Relaxed structures from a DFT study of one Cl atom on free-standing monolayer h-BN with a six-atom hole (one ring)

They can include metastable forms, forms that only their symmetry keeps from distorting, and reference structures, such as a clean host or a free molecule. Many lattices were held, and may come from another functional. Learned potentials proposed many of the starting structures, and made any amorphous part.

A sheet (33 B, 1 Cl and 33 N atoms, net moment 1 μB), relaxed in r2SCAN+rVV10:
67
Lattice="14.9898 0 0 -7.4949 12.9816 0 0 0 14" pbc="T T F"
N 3.76 0.687 0.022
N 6.252 0.707 0.021
N 8.735 0.707 0.03
N 11.227 0.687 0.038
B 5.035 1.438 0.021
B 7.493 1.435 0.026
B 9.952 1.438 0.032
B 2.802 1.616 0.026
B 12.186 1.616 0.037
N -0.002 2.816 0.033
N 2.485 2.907 0.028
N 5 2.879 0.023
N 7.493 2.877 0.026
N 9.987 2.879 0.03
N 12.502 2.907 0.035
B -1.151 3.579 0.034
B 1.148 3.58 0.032
B 3.769 3.636 0.026
B 6.252 3.609 0.024
B 8.735 3.609 0.026
B 11.218 3.636 0.031
N -1.245 5.037 0.032
N 1.242 5.037 0.032
N 6.246 5.043 0.023
N 8.741 5.043 0.024
N 3.749 5.051 0.026
N 11.238 5.051 0.029
B -2.482 5.76 0.03
B -0.001 5.762 0.032
B 2.479 5.76 0.029
B 5 5.776 0.024
B 7.493 5.77 0.023
B 9.987 5.776 0.025
N -2.496 7.197 0.027
N -0.002 7.203 0.031
N 2.493 7.197 0.029
N 4.998 7.207 0.025
N 7.493 7.206 0.022
N 9.989 7.207 0.023
B -3.744 7.924 0.023
B -1.247 7.92 0.027
B 1.244 7.92 0.029
B 3.74 7.924 0.028
B 6.246 7.933 0.024
B 8.74 7.933 0.021
N -3.742 9.354 0.022
N -1.247 9.358 0.023
N 1.244 9.358 0.028
N 3.738 9.354 0.031
N 6.25 9.372 0.026
N 8.737 9.372 0.022
B -4.993 10.112 0.024
B -2.498 10.074 0.021
B -0.002 10.075 0.024
B 2.495 10.074 0.031
B 4.99 10.111 0.033
B 7.493 10.067 0.025
N -4.966 11.5 0.029
N -2.488 11.519 0.019
N -0.002 11.522 0.023
N 2.484 11.519 0.032
N 4.962 11.5 0.041
Cl 7.494 11.866 0.03
B -3.779 12.184 0.023
B -1.251 12.233 0.02
B 1.247 12.233 0.028
B 3.776 12.185 0.037
